Simulation summary

tetragonal HfFeAl₅ (P4/mmm, tetragonal) (pressurized to 2.5 GPa) was studied in BEEF-vdW, where its volume equals 16 Å³/atom.
Within PBEsol, MgB2O4 (I4/m) is found to have a theoretical smallest direct gap of 5.171 eV.
Within HSE06, monoclinic Mo₂P₃ (C2/m, monoclinic) is found to have a theoretical band gap of 0.0 eV.
Within PET-OMAD-S (machine-learned potential), orthorhombic WNb (Cmme, orthorhombic) is found to have a volume of 17 Å³/atom.
Within r2SCAN, cubic Pt₃Tl₇ (Im3̄m, cubic) (remark: doubtful) is found to have a density of states within about 0.4 eV of the Fermi level of 0.333 states/eV per atom.
Within HSE06, TiMo2 (P63/mmc) is found to have an elastic constant C33 of 307.7 GPa, an elastic constant C44 of 51.59 GPa, a Poisson's ratio (Hill average) of 0.351, a longitudinal speed of sound in a polycrystal of 6.216 km/s, a transverse speed of sound in a polycrystal of 2.982 km/s and an elastic Debye temperature of 391.7 K.
Mg2Ir3Ga (R-3m) (on the lattice of Mg2Co3Ga) was studied in AM05, where its density of states within about 0.2 eV of the Fermi level equals 1.048 states/eV per atom.
Within PBEsol+DMFT, monoclinic CoGeF₄ (C2/c, monoclinic) is found to have a theoretical band gap of 5.3 eV.
NbCoNO (P4/nmm) was studied in HSE06, where its formation energy equals -0.5 eV/atom.
Within SevenNet-l3i5 (machine-learned potential), tetragonal VCrIr₆ (P4/mmm, tetragonal) is found to have a volume of 14 Å³/atom.
In the lab, CuInTe2 (I-42d) shows a formation enthalpy of -107.1 kJ/mol. Within HSE06+D3(BJ), CuInTe2 (Pm) (remark: doubtful: it includes the strain energy of another functional's geometry) is found to have a formation energy of -0.2 eV/atom.
Within GW (G₀W₀@HSE06), monoclinic HfTiS₃Se (Cm, monoclinic) (sheared by +3.6% between the [001] and [010] axes) is found to have a theoretical smallest direct gap of 1.147 eV.
Ni5Al3 (P3m1) (spins ferromagnetic) was studied in PBEsol, where its volume equals 12 Å³/atom.
Within r2SCAN, orthorhombic Y₂WCo₂ (Immm, orthorhombic) is found to have a density of states within about 0.2 eV of the Fermi level of 0.820 states/eV per atom.
orthorhombic CaVCrB₆ (Imm2, orthorhombic) was studied in r2SCAN, where its longest distance from V to its first shell of neighbours equals 2.228 Å.
Within optB86b-vdW, cubic TaTiW₂ (Pm3̄m, cubic) (remark: doubtful: it includes the strain energy of another functional's geometry) is found to have an energy relative to the Fm-3m order of 10.97 meV/atom.